DFT results

rigid-ion Morse (force field) predicts that Sr3Ti2ZrO9 (P-3m1) (remark: without LO-TO splitting) has a highest zone-center phonon of 899 cm⁻¹.

r²SCAN predicts that Au2CdSnSe4 (I-42m) (remark: without LO-TO splitting) has a highest zone-center phonon of 212 cm⁻¹.

PET-MAD-S 1.6 (machine-learned potential) gives LaTa2Ir2 (I4/mmm, no. 139) (remark: without LO-TO splitting) a highest zone-center phonon of 161 cm⁻¹.

r²SCAN gives Ti3Mo2 (R-3m, no. 166) (+2% biaxial strain parallel to (0001)) (remark: without LO-TO splitting) a highest zone-center phonon of 249 cm⁻¹.

GGA-PBEsol gives PbSnO3 (R-3, no. 148) (remark: without LO-TO splitting) a highest zone-center phonon of 610 cm⁻¹.

HSE12 predicts that Mg2BC2 (I4/mmm) (remark: without LO-TO splitting) has a highest zone-center phonon of 1498 cm⁻¹.

r2SCAN+D3(BJ) gives Ta3S2 (I4/mmm, no. 139) (in the unit cell of V3S2) (remark: doubtful: a control may not isolate what it is meant to, or may not be quite as described; without LO-TO splitting) a highest zone-center phonon of 429 cm⁻¹.

GGA-PBEsol predicts that Zr2Ti3Al (R-3m) (remark: without LO-TO splitting) has a highest zone-center phonon of 371 cm⁻¹.

r²SCAN predicts that In4NSbPAs (Cm, no. 8) (ε = +1.5% along [010], all other strain components zero) (remark: without LO-TO splitting) has a highest zone-center phonon of 491 cm⁻¹.

CHGNet 0.3.0 (machine-learned potential) predicts that FeP (I41md) (remark: without LO-TO splitting) has a highest zone-center phonon of 351 cm⁻¹.

HISS gives beta-Co2As2O7 (C2/m) (remark: without LO-TO splitting) a highest zone-center phonon of 1073 cm⁻¹.

rVV10 gives In2PbF4 (I4/mmm, no. 139) (remark: without LO-TO splitting) a highest zone-center phonon of 317 cm⁻¹.